First-principles data

Q: What does LDA give for AgF (space group Pm-3m) (remark: doubtful)?
A: The DOS within ~0.2 eV of EF is 0.148 states/eV per atom.

Task: estimate the rev-vdW-DF2 result for SnSi4C3Ge2 (space group R3m).
Answer: DOS within ~0.2 eV of EF 0.228 states/eV per atom

Task: estimate the LAK result for MoVS4 (space group P-3m1) (uniaxial [1-100] strain of -1%).
Answer: calculated band-gap energy 0.0 eV

Task: estimate the PET-OMAD-S+D3(BJ) (machine-learned potential) result for CsPbCl2Br (space group P4/mmm) (+1.2% biaxial strain in the (100) plane).
Answer: strain-induced change in total energy 2.052 meV atom⁻¹ and average in-plane stress (tensile positive) 0.735 GPa